| Formula | Theory | Result | lab value |
|---|---|---|---|
| zinc blende cadmium(II) sulfide | DFT (PBEsol) | VRH shear modulus G 17.53 GPa; Hill Young's modulus E_H 48.05 GPa; C11 74.87 GPa; C12 55.34 GPa; C44 25.92 GPa | CdS (P63mc): shear modulus = 15 GPa, Young's modulus = 41 GPa (polycrystal, 298 K) |
| L12 Pd3Pt | DFT (PBEsol) | VRH shear modulus G 60.96 GPa; Hill Young's modulus E_H 168.0 GPa; highest Γ-point phonon frequency of the simulation cell 227.5 1/cm; Poisson's ratio (Hill) 0.378; longitudinal wave velocity of the polycrystalline aggregate 4.616 km/s; polycrystalline transverse sound velocity 2.045 km/s | - |